[EAM (force field)] Zr4Ag3 (space group #139), (100) surface, 8.4 Å thin film: surface energy γ = 1.47 J/m2
[r2SCAN] MoAl (space group #129), (100) surface, 4.8 Å thin film: surface energy γ = 2.77 J/m2
[PBEsol] Sc3C (space group #166), (11-20) surface, 9.8 Å thin film: surface energy γ = 1.59 J/m2
[PBEsol] NiSb2 (space group #205), (001) surface, 6.2 Å thin film: surface energy γ = 0.74 J/m2
[HSE06] Y2AgSe (space group Cmcm), (110) surface, 7.8 Å film (remark: doubtful: it includes the strain energy of another functional's geometry): surface energy γ = 1.14 J/m2
[HISS] ZrNiSi2 (space group #63), (001) surface, 7.6 Å thin film (remark: doubtful: it includes the strain energy of another functional's geometry): surface energy γ = 1.69 J/m2
[PET-MAD-S 1.6 (machine-learned potential)] W2Rh3Zn (space group #123), (110) surface, 7.8 Å thin film: surface energy γ = 2.85 J/m2
[vdW-DF2] Sr2PdGa10 (space group #139), (101) surface, 12.9 Å thin film (remark: doubtful: it includes the strain energy of another functional's geometry): surface energy γ = 0.41 J/m2